Simulation summary

When gaseous BeCl⁺ (singlet, cation of: beryllium monochloride) is calculated with ωB97X-D3(BJ), the q_Hirshfeld(Be) is 0.98 e and the q_Hirshfeld(Cl) is 0.02 e.

We ran ωB97X-D3(BJ) on gaseous BeI2 (name: beryllium diiodide) and found that its q_Hirshfeld(Be) is 0.26 e and its Hirshfeld charge q(I) per atom is -0.13 e.

We ran ωB97X-D3(BJ) on gaseous BeBr (name: beryllium monobromide) and found that its q_Hirshfeld(Be) is 0.19 e, its q_Hirshfeld(Br) is -0.19 e, its unpaired spin population on beryllium from Hirshfeld analysis is 0.94 and its unpaired spin population on bromine from Hirshfeld analysis is 0.06.